Simulation summary

When Y2Al3BN6 [Cm] (at p = 6 GPa) is calculated with r2SCAN meta-GGA (remark: doubtful), the hole mass (harmonic mean over directions) is 2.599 m_e.
We ran rSCAN on sulfur diiodide [P4_2/mnm] and found that its hole mass (harmonic mean over directions) is 1.111 m_e.
We ran DFT (PBE) on ordered In0.2Al0.8P [R3m] (uniaxial ε_[0001] = +1%, ε⊥ = 0) and found that its hole mass (harmonic mean over directions) is 0.382 m_e.
When boron nitride [Fmm2] is calculated with rVV10, the hole mass (harmonic mean over directions) is 0.946 m_e.